1. bromellite (BeO), H_i defect, spin magnetic moments of 0 and 1 μB in charge states +1 and 0, respectively, metastable in charge state 0: r2SCAN (remark: one charge is never the lowest (negative U); from an extrapolated curve; such barriers missed their lab check, and real ones can be far lower) classical barrier for electron capture at charge state +1 (configuration-coordinate diagram) 0.03 eV, electron capture barrier from Marcus theory (initial charge state +1) 0.04 eV, hole capture barrier from Marcus theory (initial charge state 0) 0.58 eV
2. alpha-quartz SiO2, (H_i–N_O) defect complex, spin magnetic moments of 1 and 0 μB in charge states -1 and -2, respectively, metastable in charge state -2: r2SCAN (remark: one charge is never the lowest (negative U); the pair isn't bound at some charges; one vibration describes it poorly; such barriers missed their lab check, and real ones can be far lower) classical barrier for electron capture at charge state -1 (configuration-coordinate diagram) 0.65 eV
3. beta-Ga2O3 in C2/m, #12, (V_O–Hf_Ga) defect complex, Ga site with 6 O neighbours at a mean 2.00 Å and O site with 3 Ga neighbours at a mean 1.87 Å, magnetic moment 1 μ_B at q = +2 and 0 μ_B at q = +1, metastable configuration at q = +2: DD-r2SCAN (remark: one charge is never the lowest (negative U); the pair isn't bound at some charges; such barriers missed their lab check, and real ones can be far lower) classical barrier for electron capture at charge state +2 (configuration-coordinate diagram) 0.52 eV, electron capture barrier from Marcus theory (initial charge state +2) 0.51 eV
4. sinoite (Si2N2O), P_Si defect, net spin moment: 1 μB for charge 0, 0 μB for charge -1: HISS (remark: one charge is never the lowest (negative U); it has rearranged away from the named sites; one vibration describes it poorly; from an extrapolated curve; such barriers missed their lab check, and real ones can be far lower) classical hole-capture energy barrier from the crossing of the configuration-coordinate curves, initial charge -1 1.06 eV
5. monoclinic HfO2 in P21/c, Ti on Hf's site next to interstitial H, net spin 0 μB at charge -1 and 1 μB at charge -2, in a metastable form at charge -2: HISS (remark: one charge is never the lowest (negative U); the pair isn't bound at some charges; one vibration describes it poorly; such barriers missed their lab check, and real ones can be far lower) classical barrier for electron capture at charge state -1 (configuration-coordinate diagram) 0.13 eV, electron capture barrier from Marcus theory (initial charge state -1) 0.02 eV
6. monoclinic ZrO2 in P2_1/c, #14, La_Zr defect, net spin moment: 3 μB for charge +2, 2 μB for charge +1: HISS (remark: the same atoms are lower as another defect; the host also self-traps holes; from an extrapolated curve; such barriers missed their lab check, and real ones can be far lower) classical hole-capture energy barrier from the crossing of the configuration-coordinate curves, initial charge +1 0.06 eV, hole capture barrier from Marcus theory (initial charge state +1) 0.06 eV
7. 4H-SiC, (V_Si–Al_Si) defect complex, hk configuration on Si sites, total magnetic moment 3 μ_B for q = -2 and 2 μ_B for q = -3: DD-r2SCAN (remark: the spin is unsure; the pair isn't bound at some charges; from an extrapolated curve; such barriers missed their lab check, and real ones can be far lower) classical barrier for electron capture at charge state -2 (configuration-coordinate diagram) 0.04 eV
8. α-Al2O3 in R-3c, C on O's site next to interstitial H, net spin 0 μB at charge +3 and 1 μB at charge +2, in a metastable form at charge +2: r2SCAN (remark: it has rearranged away from the named sites; one charge is never the lowest (negative U); one vibration describes it poorly; such barriers missed their lab check, and real ones can be far lower) classical hole-capture energy barrier from the crossing of the configuration-coordinate curves, initial charge +2 0.20 eV, hole capture barrier from Marcus theory (initial charge state +2) 0.19 eV
9. zinc-blende InP in F-43m, #216, In_P defect, net spin moment: 2 μB for charge 0, 1 μB for charge -1: DD-r2SCAN (remark: from an extrapolated curve; such barriers missed their lab check, and real ones can be far lower) classical barrier for electron capture at charge state 0 (configuration-coordinate diagram) 0.05 eV, classical hole-capture energy barrier from the crossing of the configuration-coordinate curves, initial charge -1 0.76 eV
10. c-Si, (Ni_i–N_Si) defect complex, net spin moment: 1 μB for charge 0, 0 μB for charge -1: HISS (remark: from an extrapolated curve; such barriers missed their lab check, and real ones can be far lower) classical hole-capture energy barrier from the crossing of the configuration-coordinate curves, initial charge -1 0.69 eV
11. zinc-blende GaAs in F-43m, interstitial Ta, net spin 3 μB at charge +2 and 2 μB at charge +1: HISS (remark: from an extrapolated curve; such barriers missed their lab check, and real ones can be far lower) classical barrier for electron capture at charge state +2 (configuration-coordinate diagram) 0.23 eV
12. β-Si3N4 in P6_3/m, #176, (H_i–H_i) defect complex, net spin moment: 0 μB for charge +2, 1 μB for charge +1: r2SCAN (remark: one charge is never the lowest (negative U); the pair isn't bound at some charges; one vibration describes it poorly; from an extrapolated curve; such barriers missed their lab check, and real ones can be far lower) classical barrier for electron capture at charge state +2 (configuration-coordinate diagram) 0.02 eV, electron capture barrier from Marcus theory (initial charge state +2) 0.12 eV, hole capture barrier from Marcus theory (initial charge state +1) 0.00 eV